Calculated properties

formula & system & theory & remark & segregation energy ΔE$_{seg}$ from a bulk Cu substitutional site (negative if bound) [eV] \\
\hline
grain-boundary W in fcc Cu, S11 (332)[1$\bar{1}$0] symmetric tilt boundary & solute on the Cu site 3.3 Å away from the interface plane, boundary area of 1.20 nm² per solute atom & r²SCAN & this method missed its lab check & -0.15 \\